First-principles data

Rh (space group Fm-3m), interstitial Cl
functional: PBEsol + defect scattering theory
residual resistivity increase per at.% of defects, dilute limit: 4.69 μΩ cm per at.%

C-type yttrium oxide, interstitial magnesium (Mg_i) diffusion, path: the lowest for long-range travel, charge +2
functional: DFT (r2SCAN)
remark: a rival form or path lies close; not checked against measurements
ΔVm (> 0 if the migration barrier rises under compression): -0.3 Å3
lowest slope of migration energy vs. tensile biaxial strain in the (001) plane among hop orientations: -27 meV/%
biaxial strain sensitivity of the activation energy for migration, (001) plane, tension positive, signed maximum over orientations: 28 meV/%
minimum strain derivative of the migration barrier over orientations, uniaxial stress along [110] (tensile strain positive): -54 meV/%
upper limit over orientations of the slope of hopping barrier versus tensile strain, uniaxial loading along [110]: 66 meV/%

tetragonal perovskite barium titanate, carbon dopant on an oxygen site (C_O), 2c site, 2-fold coordinated by titanium, average site–Ti distance 1.99 Å
functional: DFT (r2SCAN)
remark: the perfect host is probably unstable at 0 K; the spin is unsure
number of unpaired electrons per defect of charge +4: 0.0
number of unpaired electrons per defect of charge 0: 2
number of unpaired electrons per defect of charge -1: 1
number of unpaired electrons per defect of charge -2: 0.0
local magnetic moment on the C atom in charge state 0, within its PAW sphere: 0.76 μB
local magnetic moment on the C atom in charge state -1, within its PAW sphere: 0.35 μB

hydroxylated monoclinic HfO2(-111) surface (2.3 terminal OH/nm², 2.3 bridging OH/nm²), surface O atom (bonded to Hf, and to Hf of the adsorbate; accepting an H bond from O; level with the adsorbate-free surface's top heavy atom) beside the adsorbed product of the step O-H* + Hf(NEtMe)4 → O-Hf(NEtMe)3* + HNEtMe, surface coverage 0.76 nm⁻²
functional: HSE06 ΔSCF on r²SCAN+rVV10 geometries
remark: its lab check passed, but had no case like this; the product may have lower forms
oxygen 1s ionisation energy referred to the adsorbate-free surface's vacuum level after calibration against a single measured line: 534.93 eV
ΔEB(O 1s) relative to the substrate line: -0.27 eV

aqueous cleavage of the Si-O bond of SiF3-OAs(OH)2 (a cluster model of arsenic-doped oxide) by HF with H3O⁺, associative reaction path, 1 M etchant as a preformed complex, 3 added explicit waters
functional: PBE0-D3(BJ)/SMD//B3LYP-D4
remark: this method missed its lab check
Gibbs free energy of the reactant complex relative to the separated reactants at 25 °C: 18.3 kJ mol⁻¹
Gibbs free energy of the first transition state (Si-F bond formation and H transfer) relative to the separated reactants at 25 °C: 32.9 kJ mol⁻¹
Gibbs free energy of the first intermediate (adduct) relative to the separated reactants at 25 °C: 8.8 kJ mol⁻¹
Gibbs free energy change from the isolated reactants to the second transition state (involving 2 H transfers) at 25 °C: 20.0 kJ mol⁻¹
G_rel of intermediate 2 (adduct, 25 °C, reference: reactants at infinite separation): 18.7 kJ mol⁻¹
Gibbs energy ΔG of transition state 3 (silicon–oxygen bond formation) at 25 °C with respect to the reactants at infinite separation: 33.3 kJ mol⁻¹

t-phase Hf0.5Zr0.5O2 (space group P42/nmc) with 9.38 cation% Y and 9.38 cation% P, σ = 0, single SQS configuration, Hf13Zr13Y3P3O64
functional: HSE06 on r²SCAN+rVV10 geometries
remark: not checked against measurements; the tetragonal cell is distorted, and is tetragonal only on average
calculated band gap (counting any defect levels): 5.64 eV

AlHBr adsorbed on Al3Sc(111) exposing both Al and Sc atoms
functional: r²SCAN+rVV10//rev-vdW-DF2
remark: the same calculation in rev-vdW-DF2 missed its lab check
formation energy referenced to solid aluminum and HBr gas: -2.03 eV

gas-phase dissociation SiPh → Si + Ph
functional: ωB97M-V//ωB97X-D3(BJ)
remark: not checked against measurements
0 K bond dissociation energy: 3.58 eV